When the boron self-interstitial in c-BN (charge 0, spin 1/2, about C2v symmetry, nucleus: B with 4 N at 1.52 to 1.57 Å, 3.55 Å from the atom with the most spin, mean of 4 alike) is calculated with DD-PBE0 on HSE06 geometries, the isotropic ¹¹B hyperfine coupling a is 4.48 MHz, the axial ¹¹B hyperfine coupling b (A∥ = a + 2b) is 0.80 MHz, the quadrupole coupling eQVzz/h of ¹¹B is 0.26 MHz and the net spin on the atom (in its Voronoi cell) is 0.005 electrons.